Calculated properties

When WSSe [P-3m1] is calculated with r²SCAN, the mean electron mass is 0.66 m_e.
We ran LDA on ordered W0.5Mo0.5Se0.75Te1.25 [P3m1] (-1.6% equibiaxial strain in (0001)) (remark: doubtful) and found that its mean electron mass is 0.73 m_e.
When CaSn2ZnO4 [P4mm] is calculated with AM05 (remark: doubtful), the mean electron mass is 0.59 m_e.
When Sr2BN2Br [R-3m] (-3% equibiaxial strain in (0001)) is calculated with PBE, the mean electron mass is 0.37 m_e.
When ordered Hf0.5Zr0.5GeO4 [I-4] is calculated with PBE, the mean electron mass is 0.88 m_e.
We ran LAK on KLaTi2O6 [Amm2] and found that its mean electron mass is 1.03 m_e.
When TaNbO5 [Pm] (+1.6% equibiaxial strain in (001)) is calculated with PBEsol (remark: doubtful), the mean electron mass is 0.44 m_e.
When SbFeO3 [R3m] (+0.75% [0001] uniaxial strain) is calculated with r²SCAN, the mean electron mass is 2.84 m_e.
We ran PBE+D3 on ordered Sr0.5Ca0.5O [P-6m2] and found that its mean electron mass is 0.73 m_e.
When LaScTa2O8 [Cm] is calculated with PBE (remark: doubtful), the mean electron mass is 1.64 m_e.
When rhombohedral CrBr3 is calculated with r²SCAN+rVV10 (remark: doubtful), the mean electron mass is 2.05 m_e.
We ran PBE+D3(BJ) on HfZrSnSe6 [P3m1] (remark: doubtful: the gap is so narrow that the bands may be inverted) and found that its mean electron mass is 0.41 m_e.
We ran TPSS on RbBr2I [P4/mmm] (remark: doubtful) and found that its mean electron mass is 0.16 m_e.
When cubic K3Sb [Fm-3m] is calculated with PBE, the mean electron mass is 0.11 m_e.
When pyrargyrite Ag3SbS3 [R3c] (-0.8% equibiaxial strain in (0001)) is calculated with PW91, the mean electron mass is 0.43 m_e.
When WMoS2Se2 [Pm] (-1.5% biaxial strain in the (001) plane) is calculated with r²SCAN, the mean electron mass is 0.53 m_e.